Calculated properties

PBEsol ΔSCF on HSE06 geometries run on SiO₂ on polar-face GaN, N atom (bonded to 1 Si at 1.80 Å and 3 Ga at 1.94 to 1.97 Å; 0.7 Å into the GaN from the interface at the N face (000-1) of GaN) in a stack (remark: atoms' shifts narrowly missed their lab check; one small model of the interface) finished: N 1s XPS peak shift toward higher binding energy from the average position inside the GaN = 0.28 eV, N 1s BE shift due to initial-state effects, relative to the average BE inside the GaN = -0.07 eV, final-state contribution to the N 1s core-level shift relative to the mean line inside the GaN = 0.35 eV
HSE06 ΔSCF on r²SCAN+rVV10 geometries run on bare amorphous InGaZnO4, N atom (bonded to 2 C and Si, and to In of the surface) of intact adsorbed SiH3(NiPr2), coverage 0.86 per nm² (remark: not checked against measurements; one small patch, and a learned potential made the glass; partly dissociated, with a bond stretched by over 18%; at best metastable, as a reacted form is lower; a bond of the surface opens) finished: N 1s CLS (reference: N bonded to 2 C and Si in SiH₃(NiPr₂) gas) = 1.09 eV
PBEsol ΔSCF on r²SCAN+rVV10 geometries run on hydroxylated m-HfO₂(-111) with terminal and bridging OH coverages of 2.3 and 2.3 nm⁻², N atom (in C6H17HfN2O; bonded to 2 C and Hf, and to Hf of the surface) of the adsorbed product of the step O-Hf(NEtMe)3* + H2O → O-Hf(NEtMe)2(OH)* + HNEtMe (earlier: Hf(NEtMe)4 binds at O-H and loses NEtMe as HNEtMe), coverage = 0.76/nm2 (remark: not checked against measurements; the product may have lower forms) finished: binding-energy offset of the N 1s photoemission line from that of N bonded to one Hf and 2 C in Hf(NMeEt)4 gas = 0.23 eV
HSE06 ΔSCF on r²SCAN+rVV10 geometries run on (101) face of alpha-cristobalite SiO₂ carrying 4.9 hydroxyls per square nanometre as single silanols, N atom (in C12H31MoN4; bonded to 2 C and Mo; N-C 1.45 to 1.46 Å, N-Mo 1.96 Å) of the adsorbed product of the step O-H* + Mo(NtBu)2(NMe2)2 → O-Mo(NtBu)(NHtBu)(NMe2)2*, coverage = 0.61/nm2 (remark: not checked against measurements; the product may have lower forms) finished: core-level N 1s binding-energy shift (relative to N bonded to 2 C and Mo in gaseous Mo(NtBu)2(NMe2)2) = 0.70 eV
HSE06 ΔSCF on r²SCAN+rVV10 geometries run on Si(100)-(2×1) with every dimer capped by one OH and one H, the OH groups aligned on one side of the row, N atom (in C12H33HfN4; bonded to H, 2 C and Hf) of reacted Hf(NEtMe)4 (turned into C12H33HfN4 (with H from the slab, on O)), coverage = 0.42/nm2 (remark: not checked against measurements; other products may be lower) finished: binding-energy offset of the N 1s photoemission line from that of N bonded to one Hf and 2 C in Hf(NMeEt)4 gas = 1.63 eV
PBEsol ΔSCF on r²SCAN geometries run on β-Si3N4 in P63/m, Zn on Si's site, charge -2, atom: N with 2 Si at 1.65 Å and 1 Zn at 1.93 Å, 1.9 Å from the defect (remark: such values missed their lab check) finished: N 1s core-level shift relative to the same site in the perfect crystal = -2.35 eV, N 1s core-level binding energy shift relative to the average over N sites in the perfect crystal = -2.26 eV
r²SCAN ΔSCF on HSE06 geometries run on Si2N2O on Si(001), N atom (bonded to 3 Si at 1.73 to 1.78 Å; 0.4 Å into the Si from the interface) in a stack (remark: atoms' shifts narrowly missed their lab check; one small model of the interface; includes this model's interface dipole) finished: N 1s core-electron binding energy shift (ΔCEBE), with the a-Si₂N₂O interior average set to zero = -0.54 eV
r²SCAN ΔSCF on r²SCAN+rVV10 geometries run on Mo(110) surface with a 1/2 ML (2×1) oxygen overlayer in threefold sites, N atom (bonded to 2 C and Zr, and to Mo of the surface; one of 3 alike) of intact adsorbed ZrCp(NMe2)3, coverage = 0.89/nm2 (remark: not checked against measurements; at best metastable, as a reacted form is lower) finished: shift in nitrogen 1s binding energy from that of nitrogen bonded to 2 C and Zr in gaseous cyclopentadienyl tris(dimethylamino)zirconium, after addition of the adsorbate-free surface's work function = 0.11 eV, initial-state part of the N 1s shift (relative to N bonded to 2 C and Zr in gaseous ZrCp(NMe2)3, after adding the adsorbate-free surface's work function) = 2.38 eV, final-state (screening) part of the N 1s shift (relative to N bonded to 2 C and Zr in gaseous ZrCp(NMe2)3, after adding the adsorbate-free surface's work function) = -2.27 eV
r²SCAN ΔSCF on r²SCAN+rVV10 geometries run on Ir(111) surface with a 1/4 ML (2×2) oxygen overlayer in fcc hollow sites, N atom (bonded to 3 Si, and to Ir of the surface) of intact adsorbed trisilylamine, coverage = 0.98/nm2 (remark: not checked against measurements; at best metastable, as a reacted form is lower) finished: XPS chemical shift of N 1s vs. N bonded to 3 Si in SiH₃(NSi₂H₆)(g) (adsorbate-free surface work function added) = -0.21 eV, initial-state N 1s binding energy shift (vs. N bound to 3 Si in gaseous SiH₃(NSi₂H₆), work function of the adsorbate-free surface added) = 2.36 eV, core-hole relaxation component of the nitrogen 1s binding energy shift relative to N bonded to 3 Si in an isolated SiH₃(NSi₂H₆) molecule, vacuum-aligned by adding the work function of the adsorbate-free slab = -2.57 eV
HSE06 ΔSCF on r²SCAN+rVV10 geometries run on a-Al₂O₃ functionalized with OH at 7.2 groups/nm², N atom (bonded to 2 H and C, and to Al of the surface) of intact adsorbed MeNH2, coverage = 0.90/nm2 (remark: not checked against measurements; one small patch, and a learned potential made the glass; the surface is metastable, as it has a lower form) finished: core-level N 1s binding-energy shift (relative to N bonded to 2 H and C in gaseous MeNH2) = 1.17 eV
PBEsol ΔSCF on HSE06 geometries run on SiO₂/Si₃N₄, N atom (bonded to 1 H at 1.03 Å and 3 Si at 1.81 to 2.06 Å; 4.8 Å from the defect's centre; 3.2 Å into the amorphous Si3N4 from the interface) at an N vacancy (charge +1; 5.8 Å into the amorphous Si3N4 from the interface) in a stack (remark: atoms' shifts narrowly missed their lab check; one small model of the interface; atoms move off their sites) finished: ΔBE(N 1s) vs. the interior mean of defect-free amorphous Si₃N₄ = 2.30 eV, initial-state N 1s CLS vs. the mean line of the defect-free a-Si₃N₄ interior = 2.45 eV, final-state shift ΔE_FS(N 1s) vs. the mean line inside a-Si₃N₄ without the defect = -0.15 eV
r²SCAN ΔSCF run on wurtzite aluminium nitride in P6₃mc, O interstitial (Oᵢ), charge 0, atom: N with 1 O at 1.47 Å and 3 Al at 1.84 to 2.00 Å, 1.5 Å from the defect (remark: such values missed their lab check) finished: N 1s core-level shift relative to the perfect crystal = 1.38 eV, initial-state component of the nitrogen 1s XPS chemical shift, referenced to the defect-free host = 1.22 eV, core-hole screening component of the nitrogen 1s XPS chemical shift vs. the defect-free crystal = 0.16 eV